DFT results

SOGGA predicts that S on the F site in MgTl$_2$MnF$_6$ [Fm$\bar{3}$m] (1/18 substitution) (remark: doubtful: it includes the strain energy of another functional's geometry) has a substitutional energy of 4.08 eV.
GGA-PBEsol predicts that Si on the In site (site 1 of 3) in In$_3$Ga$_3$B$_2$As$_8$ [Pm] (1/6 substitution) (remark: doubtful) has a substitutional energy of 0.61 eV.
r²SCAN gives S substituting for Se (site 2 of 8) in V9Se8 [P1] (1 in 16) a substitutional energy of -0.70 eV.
LDA predicts that Na on the Mo site in A15 Mo$_3$Si (1/24 substitution) (remark: doubtful: it includes the strain energy of another functional's geometry) has a substitutional energy of 3.33 eV.
MACE-MPA-0 (machine-learned potential) predicts that Ca on the Sr site in SrIrGe$_2$ [C2/c] (1/8 substitution) has a substitutional energy of 0.03 eV.
optB88-vdW predicts that Zr on the Sc site in LiSc$_2$RuO$_6$ [P2$_1$/c] (1/8 substitution) (remark: not the ground state; doubtful: it includes the strain energy of another functional's geometry) has a substitutional energy of -0.69 eV.
HSE gives Ga on the Zr site in Zr$_3$O [R$\bar{3}$c] (1/24 substitution) (remark: doubtful: it includes the strain energy of another functional's geometry) a substitutional energy of 0.79 eV.
AM05 gives Cl substituting for C (next to 6 Ti) in Ti3TaGa2C2 [P3m1] (1 in 8) (remark: doubtful: it includes the strain energy of another functional's geometry) a substitutional energy of 1.57 eV.
LDA predicts that N on the C site (site 4 of 6) in Sn$_3$Si$_5$C$_6$Ge$_2$ [P1] (1/12 substitution) (remark: doubtful: it includes the strain energy of another functional's geometry) has a substitutional energy of -1.19 eV.
HSE gives In substituting for Ca (site 1 of 2) in NaCa2AgBr6 [R3] (1 in 6) (remark: doubtful: it includes the strain energy of another functional's geometry) a substitutional energy of 4.69 eV.
r2SCAN+rVV10 predicts that Au on the Si site in Co$_2$HfSi$_2$ [I4/mmm] (1/10 substitution) has a substitutional energy of 2.70 eV.
r²SCAN predicts that vanadium on the Cu site in GeCu$_2$O$_4$ [Fddd] (1/8 substitution) has a substitutional energy of -3.63 eV.
HSE gives Si on the B site in Al$_6$BAs$_7$ [R3m] (1/4 substitution) (remark: doubtful: it includes the strain energy of another functional's geometry) a substitutional energy of -1.01 eV.
HSE predicts that Li on the Na site (site 2 of 2) in Na$_2$CaSnBr$_6$ [R3] (1/6 substitution) (remark: doubtful: it includes the strain energy of another functional's geometry) has a substitutional energy of 0.19 eV.
optB86b-vdW gives Zr on the Cd site in CdCN$_2$ [R$\bar{3}$m] (1/8 substitution) (remark: doubtful: it includes the strain energy of another functional's geometry) a substitutional energy of -1.64 eV.
SevenNet-0 (machine-learned potential) gives Al on the Si site (5-fold site) in GdCoSi$_3$ [I4mm] (1/15 substitution) a substitutional energy of 0.24 eV.